Calculated properties

formula  system  functional  E_vac − EF [eV]
(0 0 1)-oriented anti-rutile Ti2N surface  terminated by Ti2N over Ti2N  DFT-r2SCAN  3.14